Q: What does r2SCAN+rVV10 give for monolayer SnGeS2 in the SnS structure, Ge and S on top, Sn and S at the bottom (high-symmetry nonpolar form, relaxed lattice) (remark: not checked against measurements)?
A: The relative energy E_rel with the polar configuration as reference is 175.46 meV per 4-atom cell.

Q: What does r²SCAN give for a single layer of SnS-type SnSe (at +4% strain along the zigzag axis with the other axis held, in a form that is relaxed from a start with the two planes slid opposite ways, and the metals close together between the chalcogens, on the polar form's lattice) (remark: not checked against measurements)?
A: The relative energy E_rel with the polar configuration as reference is 204.18 meV per 4-atom cell.

Task: estimate the r2SCAN+rVV10 result for monolayer PbGeSe2 in the SnS structure, Ge and Se on top, Pb and Se at the bottom (lowest structure found in 2×2 supercell search, polar lattice, SG P1) (remark: not checked against measurements; only roughly relaxed, and may have returned to the polar or another known form).
Answer: relative energy E_rel with the polar configuration as reference -12.00 meV per 4-atom cell, magnitude of the electrostatic potential step across it 1.12 V and thickness between the outermost atomic planes 2.80 angstrom

Task: estimate the GGA-PBEsol result for a single layer of SnS-type GeSe (at -2% strain along the armchair axis with the other axis held, in a form that is relaxed from a start with the two planes slid opposite ways, and the metals close together between the chalcogens, on the polar form's lattice) (remark: not checked against measurements; the gap closes, so it's sensitive to the k-mesh).
Answer: relative energy E_rel with the polar configuration as reference 153.32 meV per 4-atom cell